Calculated properties

Compound; Space group; System; Theory; Result
Ti15Si9C; #186; -; PBEsol; phonon energy at which the cumulative resistivity at 77 K reaches 50% of its total 17 meV
cobalt(II) hexafluoroarsenate; #2; -; HSE06; "clamped-ion dielectric permittivity ε(∞) 2.14; index of refraction 1.46; n_max − n_min 0.013; normal-incidence reflectance below the band gap 0.036; electronic polarizability 11.6 Å³ per formula unit"
Mg2TeS; #122; -; r2SCAN; "slope of the CB edge energy vs. temperature at room temperature in a fixed cell -0.40 meV/K; zero-point shift ΔE_CBM excluding lattice expansion -64 meV; conduction band edge shift at room temperature (fixed lattice) -150 meV"
CoPd2; #71; -; r2SCAN; "√⟨u²⟩ per Cartesian component for Co at 0 K 0.043 Å; √⟨u²⟩ per Cartesian component for Pd at 0 K 0.035 Å"
Ca2ZrMoO6; #14; -; r²SCAN+U; "√⟨u²⟩ per Cartesian component for Ca at 0 K 0.049 Å; √⟨u²⟩ per Cartesian component for Zr at 0 K 0.032 Å; √⟨u²⟩ per Cartesian component for Mo at 0 K 0.030 Å; √⟨u²⟩ per Cartesian component for O at 0 K 0.057 Å"
tantalum dioxide; #88; -; HSE06 with spin–orbit coupling; intrinsic thermopower at 900 K -497 μV K⁻¹
C5H12CdCl3N; #9; -; r²SCAN+rVV10 and r²SCAN; maximum piezoelectric energy-harvesting figure of merit (FOM) 0.24 GPa
CrP4O12; #15; -; HSE06; "clamped-ion dielectric permittivity ε(∞) 4.37; index of refraction 2.09; n_max − n_min 0.788; normal-incidence reflectance below the band gap 0.124; electronic polarizability 27.3 Å³ per formula unit"
CaYCuSeS2; #63; electrons; HSE06 with spin–orbit coupling; "Seebeck coefficient (1e+18 cm⁻³ doping, 300 K) -473 μV K⁻¹; Seebeck coefficient (1e+19 cm⁻³ doping, 300 K) -278 μV K⁻¹; Seebeck coefficient (1e+20 cm⁻³ doping, 300 K) -106 μV K⁻¹; Seebeck coefficient (1e+21 cm⁻³ doping, 300 K) -26 μV K⁻¹"
Tb3FeGaS7; #173; -; r2SCAN; "phonon cut-off frequency ν_max 398 cm^-1; highest zone-centre LO frequency 398 cm^-1; first moment of the normalized phonon density of states 194 cm^-1; Debye characteristic temperature from the first moment of the phonon spectrum 372 K; largest phonon band gap 50 cm^-1; ZPE 36.1 meV/atom"
RbInTe2; I4/mcm; holes; r²SCAN with spin–orbit coupling; "Seebeck coefficient (1e+18 cm⁻³ doping, 600 K) 623 μV K⁻¹; Seebeck coefficient (1e+19 cm⁻³ doping, 600 K) 427 μV K⁻¹; Seebeck coefficient (1e+20 cm⁻³ doping, 600 K) 243 μV K⁻¹; Seebeck coefficient (1e+21 cm⁻³ doping, 600 K) 92 μV K⁻¹"
C10H16Ag2I4N4; #2; holes; r²SCAN with spin–orbit coupling; "peak τ-scaled power factor σS²/τ at room temperature 5.6 ×10¹⁰ W/(m K² s); peak τ-scaled power factor σS²/τ at 600 K 7.4 ×10¹⁰ W/(m K² s); peak τ-scaled power factor σS²/τ at 900 K 7.3 ×10¹⁰ W/(m K² s)"
La3BeVS7; #173; -; r2SCAN; "root-mean-square displacement of lanthanum along the c axis at 298 K 0.107 Å; r.m.s. amplitude of thermal vibration of La transverse to the c-axis at T = 298 K 0.092 Å; root-mean-square displacement of beryllium along the c axis at 298 K 0.092 Å; r.m.s. amplitude of thermal vibration of Be transverse to the c-axis at T = 298 K 0.107 Å; root-mean-square displacement of vanadium along the c axis at 298 K 0.081 Å; r.m.s. amplitude of thermal vibration of V transverse to the c-axis at T = 298 K 0.086 Å"
BaSr2Hf2O7; I4/mmm; -; HSE06; "clamped-ion dielectric permittivity ε(∞) 3.80; index of refraction 1.95; n_max − n_min 0.006; normal-incidence reflectance below the band gap 0.104; electronic polarizability 20.7 Å³ per formula unit"
SrMgGe; #129; T/K = 600; r2SCAN; "κ_ph 2.2 W m-1 K-1; κ_L (isotopically pure) 2.2 W m-1 K-1; lattice thermal conductivity at a crystallite size of 100 nm 1.9 W m-1 K-1; phonon thermal diffusivity 1.4 mm²/s; constant-volume heat capacity 1.56 MJ/(m³ K); heat-capacity-weighted anharmonic phonon linewidth as a percentage of frequency 2.9"
MgHgSe2; #33; -; r²SCAN and r²SCAN+rVV10; maximum polar-mode LO frequency ω_LO 316 cm^-1